Calculated properties

iron diboride (FeB2) (P63/mmc); r2SCAN; relative change in magnetic moment per unit volumetric strain, (dM/M)/(dV/V) 4.21; bulk modulus under hydrostatic loading 258 GPa
CrNiAs (P-62m); r2SCAN; relative change in magnetic moment per unit volumetric strain, (dM/M)/(dV/V) 1.05; bulk modulus under hydrostatic loading 138 GPa
Y6IrTe2 (P-62m); r2SCAN+rVV10; relative change in magnetic moment per unit volumetric strain, (dM/M)/(dV/V) 2.00; bulk modulus under hydrostatic loading 66.9 GPa
ZrCoGe (P4/nmm); r2SCAN; relative change in magnetic moment per unit volumetric strain, (dM/M)/(dV/V) 3.20; bulk modulus under hydrostatic loading 122 GPa
MgInMoF6 (P-31c); r2SCAN+U; relative change in magnetic moment per unit volumetric strain, (dM/M)/(dV/V) 0.01; bulk modulus under hydrostatic loading 34.9 GPa
Sc6FeAs2 (P-62m); r2SCAN; relative change in magnetic moment per unit volumetric strain, (dM/M)/(dV/V) 1.87; bulk modulus under hydrostatic loading 81.0 GPa
Cr6C3N (C2/m); r2SCAN; relative change in magnetic moment per unit volumetric strain, (dM/M)/(dV/V) 2.61; bulk modulus under hydrostatic loading 181 GPa
V2NiGe (P4/mmm); r2SCAN; relative change in magnetic moment per unit volumetric strain, (dM/M)/(dV/V) 2.67; bulk modulus under hydrostatic loading 169 GPa
Sc6NiIn2 (P-62m); r2SCAN; relative change in magnetic moment per unit volumetric strain, (dM/M)/(dV/V) -0.15; bulk modulus under hydrostatic loading 72.4 GPa
Nb3MoSeS7 (R3m); r2SCAN+rVV10; relative change in magnetic moment per unit volumetric strain, (dM/M)/(dV/V) 0.57; bulk modulus under hydrostatic loading 38.7 GPa
Ag4Ni2F9 (C2/c); r2SCAN+U; relative change in magnetic moment per unit volumetric strain, (dM/M)/(dV/V) 0.06; bulk modulus under hydrostatic loading 56.8 GPa
CoNiZnGe (F-43m); r2SCAN; relative change in magnetic moment per unit volumetric strain, (dM/M)/(dV/V) 1.09; bulk modulus under hydrostatic loading 169 GPa
mu-Mo6Fe7; r2SCAN; relative change in magnetic moment per unit volumetric strain, (dM/M)/(dV/V) 1.87; bulk modulus under hydrostatic loading 188 GPa
FeCoSi2 (Cm); r2SCAN; relative change in magnetic moment per unit volumetric strain, (dM/M)/(dV/V) 3.60; bulk modulus under hydrostatic loading 232 GPa
B2 HfCo (Pm-3m); r2SCAN; relative change in magnetic moment per unit volumetric strain, (dM/M)/(dV/V) 1.60; bulk modulus under hydrostatic loading 150 GPa
MnFe6Al3 (P21/m); r2SCAN; relative change in magnetic moment per unit volumetric strain, (dM/M)/(dV/V) 0.79; bulk modulus under hydrostatic loading 131 GPa